Calculated properties

With HSE06-D3//r2SCAN+rVV10, we obtain for MeOH adsorbed on β-Si3N4(0001) with 6.0 OH and 6.0 NH per nm² (coverage 0.67 per nm², intact) (remark: not checked against measurements; the surface is metastable, as it has a lower form) an adsorption energy (negative if bound) of -0.67 eV.
Calculations on HfCl$_4$ adsorbed on hydroxylated α-Al$_2$O$_3$(0001) with 15.3 × 10¹⁴ bridging OH per cm² (coverage 0.73 per nm², intact) with r2SCAN+rVV10 in VASP (remark: not checked against measurements) yield an adsorption energy (negative if bound) of -2.70 eV.